Computed values

Calculations on SnV2O6 in C2/m with Boltzmann equation in the hybrid HSE06 (remark: without scattering by spins, k-mesh untested) yield a ratio of κ_L along the most conductive direction to that along the least conductive at room temperature (Boltzmann transport, HSE06) of 1.42, a min. principal κ_L (300 K, BTE, HSE06) of 11.88 W/(m K) and an average κ_L at room temperature (HSE06, BTE) of 13.57 W/(m K).
Calculations on m = 4 monophosphate tungsten bronze W2O4(PO4) with Boltzmann equation in the hybrid HSE06 (remark: without scattering by electrons; metallic, and in good metals electrons carry most of the heat; the lattice part leaves out scattering by electrons, so may be too high) yield a ratio of κ_L along the most conductive direction to that along the least conductive at room temperature (Boltzmann transport, HSE06) of 1.62, a min. principal κ_L (300 K, BTE, HSE06) of 2.93 W/(m K) and an average lattice thermal conductivity at room temperature (HSE06) of 3.67 W/(m K).
Calculations on CaFe3O5 in Cmcm with Boltzmann equation in the hybrid HSE06 (remark: without scattering by spins) yield a ratio of κ_L along the most conductive direction to that along the least conductive at room temperature (Boltzmann transport, HSE06) of 1.80, a HSE06 lattice thermal conductivity along the least conductive direction at room temperature of 3.72 W/(m K) and an average κ_L at room temperature (HSE06, BTE) of 4.91 W/(m K).
With Boltzmann equation in the hybrid HSE06, we obtain for RbV(HPO3)2 in Cmc21 (remark: without scattering by spins) a ratio of κ_L along the most conductive direction to that along the least conductive at room temperature (Boltzmann transport, HSE06) of 2.98, a min. principal κ_L (300 K, BTE, HSE06) of 0.90 W/(m K) and an average lattice thermal conductivity at room temperature (HSE06) of 2.05 W/(m K).